Crystal & Symmetry & Method & Energy cost of F2 loss [eV per molecule] & Weight fraction released as F2 in the first step [%] \\
\hline
LiFe2F6 & P42nm & r²SCAN+U & 6.10 & 8.2 \\
tetragonal Cs2CuF6 & I4/mmm, no. 139 & DFT (r2SCAN) & 0.91 & 4.3 \\
trigonal RbAgTiF6 & P312, no. 149 & DFT (r2SCAN) & 4.70 & 2.7 \\
cubic Cs2CoF6 & Fm-3m, no. 225 & r²SCAN+U & 2.43 & 4.3 \\
rhombohedral CuF3 & R-3c, no. 167 & DFT (r2SCAN) & 2.30 & 15.8 \\
monoclinic Ag2F5 & C2/m, no. 12 & DFT (r2SCAN) & 1.46 & 6.1 \\
orthorhombic MgAuF7 & Imma, no. 74 & DFT (r2SCAN) & 1.11 & 10.7 \\
PdBF7 & P21 & DFT (r2SCAN) & 1.76 & 7.6 \\
rhombohedral PbMgF6 & R-3, no. 148 & r²SCAN+rVV10 & 2.83 & 5.5 \\
ZnRhF6 & R-3 & DFT (r2SCAN) & 2.70 & 6.7 \\
rhombohedral RbBiF6 & R-3, no. 148 & DFT (r2SCAN) & 2.75 & 9.3 \\